[r2SCAN meta-GGA] N-Nb2O5 (C2/m): occupation n_4d per Nb atom = 2.5, occupied Nb 4d band center relative to the valence band maximum = -3.87 eV, occupation n_2p per O atom = 4.8, occupied O 2p band center relative to the valence band maximum = -2.64 eV
[r²SCAN+rVV10] Rb3NpPu2Se6 (C2/m): opposite-spin valence band edge below the VBM = 1.41 eV, E_CBM(opposite spin) − E_CBM = 0.98 eV
[r2SCAN meta-GGA] CaPdAl5 (P4/mmm): reflectivity at 450 nm = 57 %, reflectivity at 550 nm = 63 %, reflectivity at 633 nm = 63 %, reflectivity at 650 nm = 61 %
[r2SCAN meta-GGA] Sc5Hf2Zr4 (C2/m): volume per atom = 23 Å3/atom